Calculated properties

PET-OMat-S+D3(BJ) (machine-learned potential) predicts that HgZn4Se2Te3 (R3m) (-2.4% uniaxial strain along [11-20]) has an energy relative to the unstrained cell of 2.583 meV/atom and a uniaxial stress, positive in tension of -1.280 GPa. SCAN predicts that V4GaSn (P4/mmm) (on the lattice of V4GaGe) has a theoretical band gap of 0.00 eV.